| Crystal | System | Functional | ⟨d(C–Al)⟩ over 2 Al neighbors of the defect C [angstrom] | net integrated spin magnetization [μB] |
|---|---|---|---|---|
| sapphire (alumina) | C atom occupying an O lattice site, charge state -1, C2 symmetry | DFT-r2SCAN | 1.880 | 1 |